Computed values

With DFT (PBE), we obtain for the Bi_Ge defect (site 2 of 5) in Ge5N8Si in Pm (1/10 substitution) (remark: doubtful) a net μ_spin per cell of 0.497 μ_B and a max. atomic spin moment ms of 0.069 μ_B.